First-principles data

Formula  Space group  Case  Method  Remark  Result
single In atom adsorbed at the B step edge (triangular microfacet) of Cu(111)  -  -  transition-state theory on PBEsol with r²SCAN+rVV10's prefactor  the same calculation in r2SCAN+rVV10 missed its lab check on barriers; only a scale, as the barrier is under 3 kT  adatom jump rate per path on the terrace at 25 °C 2.1e+11 s⁻¹; adatom jump rate per path on the terrace at 100 °C 2.8e+11 s⁻¹; adatom jump rate per path on the terrace at 250 °C 3.9e+11 s⁻¹; adatom jump rate per path on the terrace at 400 °C 4.7e+11 s⁻¹
monoclinic hafnia  P21/c  tungsten–aluminum defect pair (WHf–AlHf), charge 0, spin 1/2, about C1 symmetry, nucleus: O with 1 W at 2.16 Å, 2 Hf at 2.16 to 2.37 Å, 1 Al at 2.18 Å and 1 O at 2.47 Å, 2.16 Å from the atom with the most spin  PBEsol on HSE06 geometries  -  isotropic ¹⁷O hyperfine constant A_iso 0.42 MHz; anisotropic part b of the ¹⁷O hyperfine interaction (A∥ = a_iso + 2b) -3.92 MHz; ¹⁷O quadrupolar coupling constant C_Q 2.10 MHz; Voronoi atomic spin population ρ 0.028 electrons